DFT results

We ran DFT (PBEsol) on the (100) surface of Mn$_4$Co$_3$Ni intermetallic (space group I4/mmm) (8.0 Å slab) and found that its magnetic moment is 1.97 μB/atom.